First-principles data

According to rev-vdW-DF2, cyclo-CCCCHCHCH_ads at the Mo(321) surface has a shortest bond from adsorbate C to surface Mo of 2.12 Å, a longest C-C bond length within the adsorbate of 1.47 Å and a C-H bond length within the adsorbate of 1.09 Å.